Simulation summary

Within WC, Cu2HgGeTe2S2 (space group Fmm2) is found to have an energy of mixing ΔE_mix (reference states: Cu2HgGeS4 and Cu2HgGeTe4, both in space group I-42m) of 45.06 meV atom⁻¹.